Computed values

a single In atom inserted into an amorphous SiCN:H network with 21 at.% H (q = +3, midgap Fermi level, mean over the most stable site in each supercell) was studied in DD-PBE0 on r2SCAN geometries (remark: not checked against measurements; the glass is a bond-switching model; the guest binds to a flaw of the glass in some cells; the glass settled further in some cells), where its dissolution energy with respect to a free In atom equals 1.43 eV. Ga on Ta's site in TaN (space group P-62m) (the lowest of the inequivalent sites) was studied in PBEsol on r2SCAN geometries (remark: not checked against measurements; may not be converged with the cell's size), where its solution energy of Ga relative to bulk Ga and bulk Ta equals 3.09 eV. One triplet O2 molecule in amorphous phase of Nb$_2$O$_5$ (most stable location in one simulation box, center-to-nearest-atom distance in undisturbed glass: 2.87 Å, shortest O···O contact: 2.92 Å) was studied in r2SCAN+rVV10 (remark: not checked against measurements; a learned potential made the glass; the search can miss sites where the gas takes an electron or reacts), where its binding energy of the dissolved species in the host (free gas as zero, negative if bound) equals -0.31 eV and its zero-point vibrational energy (ZPVE) correction to the solution energy equals 0.03 eV. Within PBEsol on r2SCAN geometries, interstitial Co in amorphous Hf$_2$Si$_2$O$_5$N$_2$ (q = +1, midgap Fermi level, mean over the most stable site in each supercell) (remark: not checked against measurements; a learned potential made the glass) is found to have an E$_{sol}$ vs. bulk Co of 2.14 eV and a dissolution energy with respect to a free Co atom of -3.68 eV. Within RPBE on rescaled r2SCAN geometries, B bound to the N vacancy in WN (space group No. 221) (6-fold W-coordinated B, relative to the defect-free host, chemical potentials of α-rhombohedral B and pure N) (remark: not checked against measurements; a site further from the vacancy may bind it more) is found to have a solution energy E$_{sol}$ excluding zero-point energy of 2.26 eV. The bound vacancy–boron pair in Ni (space group No. 225) (spin-polarized (FM), CN(B–Ni) = 8, incl. vacancy formation energy, B reference: α-rhombohedral B) was studied in r2SCAN on rescaled RPBE geometries (remark: not checked against measurements; this functional tends to overestimate metals' moments), where its solution energy E$_{sol}$ excluding zero-point energy equals 0.98 eV. Sc$_{\mathrm{Ta}}$ in TaSi$_2$ (space group No. 180) was studied in RPBE on r2SCAN geometries (remark: not checked against measurements), where its solution energy of Sc relative to bulk Sc and bulk Ta equals 0.16 eV. Ar$_{\mathrm{i}}$ in Ni$_2$Al$_3$ (space group No. 164) (most stable site, Ar next to 4 Al and 1 Ni, host Al/Ni displaced off the lattice sites, Ar taken from Ar gas) was studied in PBEsol on rescaled r2SCAN geometries (remark: not checked against measurements), where its solution energy E$_{sol}$ excluding zero-point energy equals 6.21 eV and its solution energy E$_{sol}$ with r²SCAN ZPE equals 6.25 eV. Within r2SCAN+rVV10 on rescaled r2SCAN geometries, He trapped at a vacancy of Al in NbAl3 (space group I4/mmm) (the lowest of the inequivalent Al sites, He next to 4 Nb and 8 Al, including the vacancy's formation, He taken from He gas, removed Al referred to the pure element) (remark: not checked against measurements) is found to have a solution energy E$_{sol}$ excluding zero-point energy of 3.97 eV and a solution energy E$_{sol}$ with r²SCAN ZPE of 4.03 eV. interstitial Mo in amorphous Ge$_2$As$_3$Se$_5$ (net charge 0, mean of per-cell minimum-energy sites) was studied in DD-PBE0 on r2SCAN geometries (remark: not checked against measurements; a learned potential made the glass; the guest binds to a flaw of the glass in some cells), where its dissolution energy with respect to a free Mo atom equals -5.43 eV. In$_{\mathrm{Au}}$ in AuAl$_2$ (space group No. 225) was studied in RPBE on r2SCAN geometries (remark: not checked against measurements), where its solution energy of In relative to bulk In and bulk Au equals 2.36 eV. Au$_{\mathrm{Nb}}$ in Nb$_4$N$_3$ (space group No. 139) (lowest-energy inequivalent site) was studied in DFT (r2SCAN) (remark: not checked against measurements), where its solution energy of Au relative to bulk Au and bulk Nb equals 3.62 eV. Within r2SCAN+rVV10 on rescaled r2SCAN geometries, He bound to the C vacancy in WC (space group No. 187) (He coordinated by 4 W and 1 C, vacancy formation energy included, He referenced to He gas and removed C to elemental C) (remark: not checked against measurements) is found to have a solution energy E$_{sol}$ excluding zero-point energy of 6.54 eV and a solution energy E$_{sol}$ with r²SCAN ZPE of 6.63 eV. Os on Si's site in Ti5Si3 (space group P63/mcm) (rich limits set by the pure elements or spontaneous vacancies, ignoring other compounds) was studied in RPBE on r2SCAN geometries (remark: not checked against measurements), where its solution energy of Os under Ti-rich conditions, relative to bulk Os equals -0.29 eV and its solution energy of Os under Si-rich conditions, relative to bulk Os equals 1.72 eV. One N2 molecule in amorphous Na2Si2O5 (at one cell's lowest site, centred 2.31 Å from the nearest atom of the undisturbed glass, closest contact N to Na 2.61 Å) was studied in rev-vdW-DF2 on r2SCAN+rVV10 geometries (remark: not checked against measurements; a learned potential made the glass; bonds of the glass change), where its binding energy of the dissolved species in the host (free gas as zero, negative if bound) equals 0.12 eV. Within DFT (r2SCAN), Re$_{\mathrm{i}}$ in ZrSi$_2$ (space group No. 63) (remark: not checked against measurements) is found to have an E$_{sol}$(Re) vs. bulk Re of 0.45 eV. Within RPBE on r2SCAN geometries, Ni$_{\mathrm{Si}}$ in TiSi$_2$ (space group No. 63) (lowest-energy inequivalent site, rich limits bounded by the elemental phases or spontaneous vacancy formation, competing compounds not considered) (remark: not checked against measurements) is found to have a solution energy of Ni under Ti-rich conditions, relative to bulk Ni of -1.31 eV and a solution energy of Ni under Si-rich conditions, relative to bulk Ni of -0.62 eV. Within RPBE on r2SCAN geometries, Co$_{\mathrm{Nb}}$ in NbSi$_2$ (space group No. 180) (remark: not checked against measurements) is found to have a solution energy of Co relative to bulk Co and bulk Nb of 2.03 eV. Within RPBE on r2SCAN geometries, Na$_{\mathrm{Si}}$ in Ni$_3$Si (space group No. 221) (remark: not checked against measurements) is found to have a solution energy of Na relative to bulk Na and bulk Si of 3.88 eV. Zr$_{\mathrm{Al}}$ in Ta$_2$AlC (space group No. 194) was studied in RPBE on r2SCAN geometries (remark: not checked against measurements), where its solution energy of Zr relative to bulk Zr and bulk Al equals 0.79 eV. Within RPBE on rescaled r2SCAN geometries, N bound to the Ir vacancy in IrO$_2$ (space group No. 136) (N (1 O neighbours), off-lattice host O, energy incl. vacancy formation, μ_N referenced to N$_2$ gas, μ_Ir to pure Ir) (remark: not checked against measurements) is found to have a solution energy E$_{sol}$ excluding zero-point energy of 3.89 eV and a solution energy E$_{sol}$ with r²SCAN ZPE of 3.97 eV. Ga$_{\mathrm{Hf}}$ in HfN (space group No. 225) was studied in PBEsol on r2SCAN geometries (remark: not checked against measurements), where its solution energy of Ga relative to bulk Ga and bulk Hf equals 4.38 eV. One He atom in amorphous phase of Y$_2$Si$_2$O$_7$ (energetically preferred site in one glass model, centered 2.56 Å from the nearest atom of the unperturbed network, closest approach He–O at 2.60 Å) was studied in PBE0-D3(BJ) on r2SCAN+rVV10 geometries (remark: not checked against measurements; a learned potential made the glass), where its binding energy of the dissolved species in the host (free gas as zero, negative if bound) equals 0.04 eV. Within r2SCAN+rVV10 on r2SCAN geometries, interstitial W in amorphous GeS$_2$ (q = +3, midgap Fermi level, mean over the most stable site in each supercell) (remark: not checked against measurements; a learned potential made the glass; charge or spin leaves the guest in some cells; the guest binds to a flaw of the glass in some cells) is found to have an E$_{sol}$ vs. bulk W of 2.60 eV and a dissolution energy with respect to a free W atom of -5.76 eV. One Xe atom in amorphous SiBCN with 8% H (modelled as Si28B24N54C8H10) (at one cell's lowest site, centred 2.68 Å from the nearest atom of the undisturbed glass, closest contact Xe to H 2.74 Å) was studied in PBE0-D3(BJ) on r2SCAN+rVV10 geometries (remark: not checked against measurements; the glass is a bond-switching model; bonds of the glass change; counted from a lower form of the glass), where its binding energy of the dissolved species in the host (free gas as zero, negative if bound) equals 0.08 eV. Within RPBE on r2SCAN geometries, Ir$_{\mathrm{i}}$ in W (space group No. 223) (remark: not checked against measurements) is found to have an E$_{sol}$(Ir) vs. bulk Ir of 6.51 eV. an extra Ti atom in amorphous Si3N4 (charge +3, Fermi level at mid-gap, mean over cells' lowest sites) was studied in PBEsol on r2SCAN geometries (remark: not checked against measurements; a learned potential made the glass; the guest binds to a flaw of the glass in some cells; this method may prefer other sites), where its E$_{sol}$ vs. bulk Ti equals 0.97 eV and its dissolution energy with respect to a free Ti atom equals -4.86 eV. an extra Ge atom in amorphous Ta75Si25 (relaxed from the largest voids, mean over sites) was studied in RPBE on r2SCAN geometries (remark: not checked against measurements; a learned potential made the glass), where its E$_{sol}$ vs. bulk Ge equals 0.78 eV. In$_{\mathrm{Mo}}$ in MoSi$_2$ (space group No. 139) (element-rich limits at μ$_i$ = μ$_i$(pure element) or where a vacancy formation energy reaches zero, other compounds neglected) was studied in optB86b-vdW on r2SCAN geometries (remark: not checked against measurements; may not be converged with the cell's size), where its solution energy of In under Mo-rich conditions, relative to bulk In equals 5.21 eV and its solution energy of In under Si-rich conditions, relative to bulk In equals 3.83 eV. Within PBEsol on r2SCAN geometries, Na$_{\mathrm{V}}$ in V$_2$N (space group No. 162) (remark: not checked against measurements) is found to have a solution energy of Na relative to bulk Na and bulk V of 3.69 eV. Within DFT (r2SCAN), Ca on Os's site in OsAl (space group Pm-3m) (remark: not checked against measurements) is found to have a solution energy of Ca relative to bulk Ca and bulk Os of 2.35 eV. Ti$_{\mathrm{i}}$ in ZrC (space group No. 225) was studied in RPBE on r2SCAN geometries (remark: not checked against measurements), where its E$_{sol}$(Ti) vs. bulk Ti equals 6.11 eV.